First-principles data

Task: estimate the r2SCAN+rVV10 result for TaS3 (space group P21/m).
Answer: magnetic moment 0.00 μB/atom

Q: What does r2SCAN meta-GGA give for Ca3As2O6 (space group P21/c)?
A: The magnetic moment is 0.00 μB/atom.

Task: estimate the HSE06 hybrid DFT result for Zn2TeS (space group I-42d, tetragonal).
Answer: magnetic moment 0.00 μB/atom

Task: estimate the HSE06 hybrid DFT result for K2Si2O5 (space group Pbcn, orthorhombic).
Answer: magnetic moment 0.00 μB/atom

Task: estimate the r2SCAN+rVV10 result for Os3Ge4As3 (space group Im-3m, cubic).
Answer: magnetic moment 0.00 μB/atom

Task: estimate the r2SCAN+rVV10 result for MgSb2 (space group Pna2_1, orthorhombic).
Answer: magnetic moment 0.00 μB/atom

Q: What does r2SCAN meta-GGA give for Be2Si5N8 (space group Pmn2_1, orthorhombic)?
A: The magnetic moment is 0.00 μB/atom.

Task: estimate the DFT (PBEsol) result for Li4Ir (space group I4/m, tetragonal).
Answer: magnetic moment 0.00 μB/atom

Q: What does r2SCAN meta-GGA give for HfTa2N (space group P4/nmm, tetragonal)?
A: The magnetic moment is 0.00 μB/atom.

Task: estimate the DFT (PBEsol) result for La2Ti2O7 (space group P21).
Answer: magnetic moment 0.00 μB/atom

Task: estimate the HSEsol result for Ba3SnS (space group Pnma, orthorhombic).
Answer: magnetic moment 0.00 μB/atom

Task: estimate the DFT (PBEsol) result for Cu4SiAsSe4 (space group I-4, tetragonal).
Answer: magnetic moment 0.00 μB/atom